Calculated properties

Compound, System, Method, Remark, net N growth per cycle at 300 °C [atoms/nm²], net Ti growth per cycle at 300 °C [atoms/nm²], net N growth per cycle at 400 °C [atoms/nm²], net Ti growth per cycle at 400 °C [atoms/nm²]
"thermal ALD of TiN on N/Ti-terminated TiN(100) from Ti(CH3)2Cp2, then (CH3)2NNH2", "doses: 10 Pa for 2 s then 100 Pa for 10 s, with 5 s purges", a mean-field microkinetic model on optB88-vdW//rev-vdW-DF2 (worse than guessing on published processes), "this model missed its lab check; the model lacks some of a nitride's states, so a lack of growth may be false; the model has no sink for the precursor's carbon, so any that stays limits growth; self-limited growth", 0.74, 0.74, 1.9, 1.9